- cubic diamond (C), substitutional gallium, minimum-energy configuration at every charge state: DFT-r2SCAN trace of the relaxation volume tensor for q = -1, E_F at the VBM 11.0 Å3, relaxation volume for q = -1, E_F at the CBM 10.1 Å3, slope of defect formation energy vs. (001) biaxial tensile strain, charge state -1, Fermi level at VBM -550 meV/%, strain coefficient of the formation energy for uniaxial stress along [110], tension positive, charge state q = -1, E_F = VBM -272 meV/%
- monoclinic HfO2, pair made of a substitutional aluminum impurity at the hafnium site and a substitutional nitrogen impurity at the oxygen site, minimum-energy configuration at every charge state: DD-r2SCAN (remark: the pair may not be bound; not checked against measurements) trace of the relaxation volume tensor for q = -2, E_F at the VBM 1.4 Å3, relaxation volume for q = -2, E_F at the CBM -1.1 Å3, slope of defect formation energy vs. (001) biaxial tensile strain, charge state -2, Fermi level at VBM 74 meV/%, strain coefficient of the formation energy for uniaxial stress along [100], tension positive, charge state q = -2, E_F = VBM -97 meV/%
- w-AlN, pair made of a substitutional lithium impurity at the aluminum site and a substitutional oxygen impurity at the nitrogen site, minimum-energy configuration at every charge state: DFT-HSE06 (remark: not checked against measurements) relaxation volume ΔV_rel of the 0 charge state 1.8 Å3, biaxial strain coefficient of the formation energy, (001) plane, tensile strain positive, charge state q = 0 -88 meV/%, lowest slope of formation energy vs. tensile strain among defect orientations, uniaxial stress along [100], charge 0 -34 meV/%, strain derivative of the defect formation energy for uniaxial stress along [100] (tensile strain positive), charge state 0, maximum over defect orientations -26 meV/%
- wurtzite ZnO [P63mc, hexagonal], substitutional phosphorus impurity at the oxygen site, minimum-energy configuration at every charge state: DD-r2SCAN (remark: not checked against measurements) trace of the relaxation volume tensor for q = -1, E_F at the VBM 13.3 Å3, relaxation volume for q = -1, E_F at the CBM 10.8 Å3, slope of defect formation energy vs. (001) biaxial tensile strain, charge state -1, Fermi level at VBM -118 meV/%, strain coefficient of the formation energy for uniaxial stress along [100], tension positive, charge state q = -1, E_F = VBM -32 meV/%
- 4H-SiC [P63mc], C on Si's site next to interstitial H, in its lowest form at each charge: DD-r2SCAN (remark: not checked against measurements) trace of the relaxation volume tensor for q = +1, E_F at the VBM -3.6 Å3, relaxation volume for q = +1, E_F at the CBM -3.1 Å3, slope of defect formation energy vs. (001) biaxial tensile strain, charge state +1, Fermi level at VBM -6 meV/%, rate of change of the formation energy with uniaxial-stress tensile strain along [100], q = +1, Fermi energy at the valence band edge, lowest value over orientations -55 meV/%, upper limit over orientations of the formation energy vs. tensile strain slope, uniaxial stress along [100], charge +1, Fermi energy at the valence band edge 103 meV/%
- wurtzite GaN [P63mc, hexagonal], pair made of a substitutional boron impurity at the gallium site and a substitutional fluorine impurity at the nitrogen site, minimum-energy configuration at every charge state: DFT-r2SCAN (remark: not checked against measurements) trace of the relaxation volume tensor for q = +2, E_F at the VBM -3.7 Å3, relaxation volume for q = +2, E_F at the CBM 7.7 Å3, slope of defect formation energy vs. (001) biaxial tensile strain, charge state +2, Fermi level at VBM -42 meV/%, rate of change of the formation energy with uniaxial-stress tensile strain along [100], q = +2, Fermi energy at the valence band edge, lowest value over orientations -50 meV/%, upper limit over orientations of the formation energy vs. tensile strain slope, uniaxial stress along [100], charge +2, Fermi energy at the valence band edge 58 meV/%
- diamond cubic Si, pair made of substitutional boron and substitutional gallium, minimum-energy configuration at every charge state: DFT-r2SCAN trace of the relaxation volume tensor for q = -1, E_F at the VBM -13.7 Å3, relaxation volume for q = -1, E_F at the CBM -10.9 Å3, slope of defect formation energy vs. (001) biaxial tensile strain, charge state -1, Fermi level at VBM 105 meV/%, rate of change of the formation energy with uniaxial-stress tensile strain along [110], q = -1, Fermi energy at the valence band edge, lowest value over orientations 29 meV/%, upper limit over orientations of the formation energy vs. tensile strain slope, uniaxial stress along [110], charge -1, Fermi energy at the valence band edge 69 meV/%
- 3C-GaP, substitutional titanium impurity at the gallium site, minimum-energy configuration at every charge state: DFT-r2SCAN (remark: not checked against measurements) trace of the relaxation volume tensor for q = -1, E_F at the VBM 6.2 Å3, relaxation volume for q = -1, E_F at the CBM 9.2 Å3, slope of defect formation energy vs. (001) biaxial tensile strain, charge state -1, Fermi level at VBM -39 meV/%, strain coefficient of the formation energy for uniaxial stress along [110], tension positive, charge state q = -1, E_F = VBM -19 meV/%